Computed values

crystal	space group	functional	result
tetragonal ZrFeBC	P4/nmm	r2SCAN	nearest neighbours (B–C) 1.53 Å; nearest neighbours (Fe–B) 2.12 Å; nearest neighbours (Zr–C) 2.22 Å
rhombohedral Fe12Ge3As2	R32	r2SCAN	states at the Fermi level per eV per atom of its element (Fe 3d) 0.64; states at the Fermi level per eV per atom of its element (Ge 4s) 0.045; states at the Fermi level per eV per atom of its element (Ge 4p) 0.34; states at the Fermi level per eV per atom of its element (As 4s) 0.034; states at the Fermi level per eV per atom of its element (As 4p) 0.34
rhombohedral intermetallic Sc4CoPd2	R-3m	r2SCAN	plasma frequency 3.36 eV; rms Fermi velocity 4.14 ×10⁵ m/s; resistivity times mean free path 18.7 ×10⁻¹⁶ Ω m²; lowest plasma frequency 3.26 eV; highest plasma frequency 3.41 eV; resistivity times mean free path along best axis 18.0 ×10⁻¹⁶ Ω m²
monoclinic barium yttrium sulfide (Ba2Y3S6)	C2/m	r2SCAN+rVV10	unscreened plasma energy of free electrons 2.57 eV; least unscreened plasma energy over polarisations 2.41 eV; lowest plasmon 1.19 eV; width of clear window above plasmon 2.17 eV; sunlight absorbed by an opaque piece 75 %; daylight through a 10 nm film 93 %